Calculated properties

[DFT-r2SCAN] HgS in P63mc, No. 186, started as P63mc (form 2) (remark: doubtful): formation energy from the elements = -0.19 eV atom⁻¹; vs experiment: HgS (phase not stated): formation enthalpy = -58.2 kJ/mol (298 K)
[Stillinger-Weber (force field)] Hg4S3Se in P3m1: lowest zone-center optical phonon frequency (negative if imaginary) = 35.07 1/cm